crystal & case & method & remark & initial-state O 1s core-level binding energy shift relative to the O average in the defect-free film [eV] & initial-state O 1s core-level binding energy shift relative to the same atom in the defect-free structure [eV] \\
\hline
amorphous In-Ga-Zn-O (In:Ga:Zn = 2:3:1) & O atom (neighbours Zn at 1.91 Å (which has 3 O), In at 2.09 Å (5 O), In at 2.10 Å (6 O); 3.07 Å from the defect) at an O vacancy with one H 3.0 Å away (charge -1; as H on metal; the missing O was bonded to 2 Ga and 1 Zn; the metals nearest to the vacant site are Zn at 1.8 Å, In at 2.0 Å, In at 2.5 Å, Ga at 3.3 Å and Ga at 3.5 Å) & r²SCAN & not checked against measurements; a learned potential made the glass; metals trap two of the electrons, and in HSE06 such forms are almost never as stable as charge +1; includes a lasting rearrangement of the glass; without the cell's charged background, about 0.2 eV higher per unit of positive charge; with the core hole its sign may differ & -0.79 & -0.51 \\
amorphous indium gallium oxide with an atomic In:Ga ratio of 2:1 & O atom (bonded to 3 In; 3.92 Å from the defect) at an O vacancy holding one H (charge +1; as H on metal; the missing O was bonded to 2 In and 1 Ga; nearest metals Ga at 1.9 Å, In at 2.3 Å, In at 2.6 Å, In at 3.2 Å and In at 3.4 Å) & r²SCAN & not checked against measurements; a learned potential made the glass; without the cell's charged background, about 0.2 eV higher per unit of positive charge; with the core hole its sign may differ & -0.45 & 0.26 \\